single Al vacancy at the Al-terminated RuAl(111) surface (CsCl type), bulk-truncated surface, most stable termination by r2SCAN meta-GGA (remark: not checked against measurements; this ideal face wouldn't be stable in equilibrium; uses lower magnetic states in which it wasn't relaxed) → Vineyard attempt frequency 6.8 THz, magnitude of the saddle's imaginary frequency 2.1 THz
gaseous SiFBr2I⁺, doublet, cation of: dibromofluoroiodosilane by ωB97X-D3(BJ) → zero-point energy 0.184 eV, lowest harmonic wavenumber 78 cm-1, highest harmonic wavenumber 994 cm-1
HfO2, polar orthorhombic Pca21 structure, O sublattice 1.56% vacant with no charge compensation, (111) film under +2% biaxial epitaxial strain, Hf32O63 cell by r2SCAN meta-GGA (remark: not checked against measurements) → mean static permittivity (at fixed strain) 24.2, static permittivity normal to the film (at fixed strain) 22.3, mean optical permittivity 4.86, static permittivity along the long axis a (at fixed strain) 20.4, static permittivity along b (at fixed strain) 26.5, static permittivity along the polar axis c (at fixed strain) 25.6
bond breaking in a free RhS molecule to give neutral Rh and S atoms by ωB97M-V//ωB97X-D3(BJ) (remark: not checked against measurements; a ground state's spin is unsure; an atom's spin-orbit lowering may be too small) → bond dissociation energy at 0 K 3.56 eV